DFT results

r2SCAN meta-GGA predicts that GaIn4P3Sb2 in R3m ((11-20) plane strained biaxially by +0.8%) has a strain normal to the (11-20) plane of -0.627 %. r2SCAN meta-GGA gives EuGe2-type barium disilicide ((11-20) plane strained biaxially by -0.75%) a strain normal to the (11-20) plane of 0.381 %. r2SCAN meta-GGA predicts that barium hexafluoroiridate(IV) in R-3m ((11-20) plane strained biaxially by +1.5%) (remark: doubtful: the cells may be in different spin or electronic states, so their differences needn't come from the stated change) has a strain normal to the (11-20) plane of -1.581 %. r2SCAN meta-GGA predicts that ZrSc2Ba3O9 in P-3m1 ((11-20) plane strained biaxially by +4.5%) has a strain normal to the (11-20) plane of -3.485 %.